| compound | case | theory | remark | result |
|---|---|---|---|---|
| Ni(CH2CHCH2)2(ads) → Ni(CH2CHCH2)(CH2CHCH)(ads) + H(ads) on NiSi(111) with mixed Ni/Si termination | - | RPBE//rev-vdW-DF2 | this method puts whole depositions too far uphill | reaction energy (each species adsorbed separately) -0.64 eV |
| amorphous TiO2 with 4.1 OH per nm² | reaction O-[C6H11]* + MoCl5 → O-MoCl4* + [C6H11]Cl at a full inhibitor layer of 3-hexyne (bound by hexyne + H* → C6H11*; 2.7 per nm²), less one molecule per cell,, 1.46 nm² cell | optB88-vdW//r²SCAN+rVV10 | not checked against measurements; one patch of a glass that a learned potential made; the separated products may be too high | reaction energy (from the separated reactants to the separated products) -0.39 eV |
| disordered RuO2 layer on Ru(0001), with 3.8 OH per nm² (a model of ruthenium's native oxide) | reaction Ru(tmm)(CO)3 → Ru(tmm)(CO)2* + CO (Ru(tmm)(CO)3 = tricarbonyl(trimethylenemethane)ruthenium), 1.57 nm² cell | rev-vdW-DF2//r²SCAN+rVV10 | not checked against measurements; its electronic state is in doubt; one patch of a glass that a learned potential made; other bonds change too | reaction energy (from the separated reactants to the separated products) 0.71 eV |
| loss of one O atom from adsorbed MoO2Cl2 to the surface, forming MoOCl2* and O*, on Si-terminated Mo3Si(110) | - | optB88-vdW//rev-vdW-DF2 | this method puts whole depositions too far uphill | reaction energy (each species adsorbed separately) 0.02 eV |
| reaction Ti(N(CH3)2)2Cl* → Ti(N(CH3)2)Cl* + N(CH3)2* on Si-terminated C49-TiSi2(021) (axes a < c < b) | - | r²SCAN+rVV10//rev-vdW-DF2 | this method puts whole depositions too far uphill | reaction energy (each species adsorbed separately) -0.56 eV |
| dissociation of adsorbed AlH3Br into adsorbed AlH2Br and H on Mo(110) | - | RPBE//rev-vdW-DF2 | this method puts whole depositions too far uphill; a bond is so stretched that an adsorbate may be little more than its pieces | reaction energy (each species adsorbed separately) -0.46 eV |
| MoO(OH)Cl2(ad) → MoO(OH)Cl(ad) + Cl(ad) on β-Mo2N(001) (Mo/N-terminated) | - | RPBE//rev-vdW-DF2 | this method puts whole depositions too far uphill | reaction energy (each species adsorbed separately) 0.20 eV |
| dissociation of adsorbed CH3CH2CH3 into adsorbed CH3CH2CH2 and H on Ir(211) | - | RPBE//rev-vdW-DF2 | not checked against measurements | reaction energy (each species adsorbed separately) -0.55 eV |